Computed values

Q: What does WC give for the (11-20) surface of AlB2-type niobium diboride (P6/mmm, hexagonal) (10.8 Å film) (remark: doubtful)?
A: The N(E) within ~0.2 eV of E<sub>F</sub> is 0.331 states/eV per atom.

Q: What does PBE+D3 give for ZnMg<sub>2</sub>O<sub>3</sub> (P-3m1, trigonal)?
A: The theoretical E<sub>g</sub> is 3.05 eV.